{"compound": "Sc4Ag", "space_group": "C2/m", "method": "r²SCAN", "shortest Sc–Ag bond length [Å]": 2.89}
{"compound": "monoclinic Zr₂Te₃", "space_group": "C2/m, #12", "method": "r²SCAN+rVV10", "calculated band gap [eV]": 0.00}
{"compound": "monoclinic Os₂CuBa₃O₉", "space_group": "C2/m, #12", "method": "r²SCAN", "formation energy from the elements [eV per atom]": -1.99}
{"compound": "orthorhombic VZrB₂", "space_group": "Amm2, #38", "method": "r²SCAN", "d ln M/d ln V": 4.49, "B [GPa]": 199}